Computed values

| Crystal | Space group | Method | Result |
|---|---|---|---|
| cubic Hg3S2F2 | I2_13 | r2SCAN shifted to the HSE06 gap | photon energy hν at the 10 per micron onset of direct absorption 4.15 eV; direct contribution to the absorption coefficient at 589 nm 0.00 per μm; ideal solar conversion efficiency of a 0.5 micron thick PV cell without phonon-assisted absorption 1.4 % |
| cubic Ag2MgNiF6 | Fm-3m | r2SCAN+U shifted to the HSE06 gap | photon energy hν at the 10 per micron onset of direct absorption 6.08 eV; direct contribution to the absorption coefficient at 589 nm 0.00 per μm; ideal solar conversion efficiency of a 0.5 micron thick PV cell without phonon-assisted absorption 0.0 % |
| CsK2IrH6 | Fm-3m | r2SCAN shifted to the HSE06 gap + SOC | photon energy hν at the 10 per micron onset of direct absorption 5.24 eV; direct contribution to the absorption coefficient at 589 nm 0.00 per μm; ideal solar conversion efficiency of a 0.5 micron thick PV cell without phonon-assisted absorption 0.0 % |
| orthorhombic Ca3VN3 | Cmcm | r2SCAN shifted to the HSE06 gap | photon energy hν at the 10 per micron onset of direct absorption 1.90 eV; ideal solar conversion efficiency of a 0.5 micron thick PV cell without phonon-assisted absorption 25.3 % |
| cubic Na3PaF8 | Pm-3m | r2SCAN shifted to the HSE06 gap | photon energy hν at the 10 per micron onset of direct absorption 6.88 eV; direct contribution to the absorption coefficient at 589 nm 0.00 per μm; ideal solar conversion efficiency of a 0.5 micron thick PV cell without phonon-assisted absorption 0.0 % |
| cubic SrReF6 | Fm-3m | r2SCAN shifted to the HSE06 gap | photon energy hν at the 10 per micron onset of direct absorption 8.47 eV; direct contribution to the absorption coefficient at 589 nm 0.00 per μm; ideal solar conversion efficiency of a 0.5 micron thick PV cell without phonon-assisted absorption 0.0 % |
| Sr6MnO8 | Fm-3m | r2SCAN+U shifted to the HSE06 gap | photon energy hν at the 10 per micron onset of direct absorption 3.79 eV; direct contribution to the absorption coefficient at 589 nm 0.00 per μm; ideal solar conversion efficiency of a 0.5 micron thick PV cell without phonon-assisted absorption 0.8 % |
| cubic Ba2CaSeO6 | Fm-3m | r2SCAN shifted to the HSE06 gap | photon energy hν at the 10 per micron onset of direct absorption 5.64 eV; direct contribution to the absorption coefficient at 589 nm 0.00 per μm; ideal solar conversion efficiency of a 0.5 micron thick PV cell without phonon-assisted absorption 0.0 % |
| Rb3KBr4 | Pm-3m | r2SCAN+rVV10 shifted to the HSE06 gap | photon energy hν at the 10 per micron onset of direct absorption 6.32 eV; direct contribution to the absorption coefficient at 589 nm 0.00 per μm; ideal solar conversion efficiency of a 0.5 micron thick PV cell without phonon-assisted absorption 0.0 % |
| cubic Cs2PbHgF6 | Fm-3m | r2SCAN shifted to the HSE06 gap | photon energy hν at the 10 per micron onset of direct absorption 4.29 eV; direct contribution to the absorption coefficient at 589 nm 0.00 per μm; ideal solar conversion efficiency of a 0.5 micron thick PV cell without phonon-assisted absorption 0.0 % |
| sodalite-type Cd4Al6O12S | - | r2SCAN shifted to the HSE06 gap | photon energy hν at the 10 per micron onset of direct absorption 4.93 eV; direct contribution to the absorption coefficient at 589 nm 0.00 per μm; ideal solar conversion efficiency of a 0.5 micron thick PV cell without phonon-assisted absorption 0.0 % |
| cubic K2AgRhF6 | Fm-3m | r2SCAN shifted to the HSE06 gap | photon energy hν at the 10 per micron onset of direct absorption 4.53 eV; direct contribution to the absorption coefficient at 589 nm 0.00 per μm; ideal solar conversion efficiency of a 0.5 micron thick PV cell without phonon-assisted absorption 0.0 % |
| tetragonal K4W2OCl10 | I4/mmm | r2SCAN+U+rVV10 shifted to the HSE06 gap | photon energy hν at the 10 per micron onset of direct absorption 1.84 eV; ideal solar conversion efficiency of a 0.5 micron thick PV cell without phonon-assisted absorption 16.3 % |
| double perovskite Rb2LiYBr6 | - | r2SCAN+rVV10 shifted to the HSE06 gap | photon energy hν at the 10 per micron onset of direct absorption 5.67 eV; direct contribution to the absorption coefficient at 589 nm 0.00 per μm; ideal solar conversion efficiency of a 0.5 micron thick PV cell without phonon-assisted absorption 0.0 % |
| monoclinic Ca2AgO3 | C2/m | r2SCAN shifted to the HSE06 gap | photon energy hν at the 10 per micron onset of direct absorption 1.53 eV; ideal solar conversion efficiency of a 0.5 micron thick PV cell without phonon-assisted absorption 28.1 % |
| cubic Ac2MgCoO6 | Fm-3m | r2SCAN+U shifted to the HSE06 gap | photon energy hν at the 10 per micron onset of direct absorption 3.15 eV; direct contribution to the absorption coefficient at 589 nm 0.00 per μm; ideal solar conversion efficiency of a 0.5 micron thick PV cell without phonon-assisted absorption 6.3 % |
| Li4RhIrO6 | C2 | r2SCAN shifted to the HSE06 gap | photon energy hν at the 10 per micron onset of direct absorption 1.23 eV; ideal solar conversion efficiency of a 0.5 micron thick PV cell without phonon-assisted absorption 28.5 % |
| Na6O(PO4)I | F-43m | r2SCAN shifted to the HSE06 gap | photon energy hν at the 10 per micron onset of direct absorption 6.19 eV; direct contribution to the absorption coefficient at 589 nm 0.00 per μm; ideal solar conversion efficiency of a 0.5 micron thick PV cell without phonon-assisted absorption 0.0 % |
| Pb2MgWO6 | Fm-3m | r2SCAN shifted to the HSE06 gap | photon energy hν at the 10 per micron onset of direct absorption 4.41 eV; direct contribution to the absorption coefficient at 589 nm 0.00 per μm; ideal solar conversion efficiency of a 0.5 micron thick PV cell without phonon-assisted absorption 0.0 % |
| cubic perovskite AgNiF3 | - | r2SCAN+U shifted to the HSE06 gap | photon energy hν at the 10 per micron onset of direct absorption 5.83 eV; direct contribution to the absorption coefficient at 589 nm 0.00 per μm; ideal solar conversion efficiency of a 0.5 micron thick PV cell without phonon-assisted absorption 0.0 % |
| cubic BaCaHfSnO6 | F-43m | r2SCAN shifted to the HSE06 gap | photon energy hν at the 10 per micron onset of direct absorption 6.42 eV; direct contribution to the absorption coefficient at 589 nm 0.00 per μm; ideal solar conversion efficiency of a 0.5 micron thick PV cell without phonon-assisted absorption 0.0 % |
| monoclinic LiAu2F8 | C2/m | r2SCAN+rVV10 shifted to the HSE06 gap | photon energy hν at the 10 per micron onset of direct absorption 1.10 eV; ideal solar conversion efficiency of a 0.5 micron thick PV cell without phonon-assisted absorption 31.2 % |
| cubic Cs2NaLuI6 | Fm-3m | r2SCAN+rVV10 shifted to the HSE06 gap | photon energy hν at the 10 per micron onset of direct absorption 4.79 eV; direct contribution to the absorption coefficient at 589 nm 0.00 per μm; ideal solar conversion efficiency of a 0.5 micron thick PV cell without phonon-assisted absorption 0.0 % |
| Na6SrI8 | Fm-3m | r2SCAN+rVV10 shifted to the HSE06 gap | photon energy hν at the 10 per micron onset of direct absorption 5.56 eV; direct contribution to the absorption coefficient at 589 nm 0.00 per μm; ideal solar conversion efficiency of a 0.5 micron thick PV cell without phonon-assisted absorption 0.0 % |